Task: estimate the DFT-r2SCAN result for the point defect Ba$_\text{Rb}$ in tetragonal Rb$_{2}$MnBr$_{4}$ (space group I4/mmm) (1 in 8).
Answer: energy of substitution 0.07 eV